Computed values

SCAN run on Mg2TiAl in No. 22 (remark: doubtful: it includes the strain energy of another functional's geometry) finished: ΔH_mix relative to Ti3Al (I4/mmm) and Mg3Al (I4/mmm) = 161.7 meV atom⁻¹